First-principles data

formula	space group	system	method	calculated smallest direct gap [eV]	measured
cadmoselite (CdSe)	-	8 GPa	HSE06@PBE	1.686	CdSe (P63mc) at ambient pressure: band gap = 1.7 eV (bulk)
MgZn2S2Se	I-4m2	-	WC	1.847	-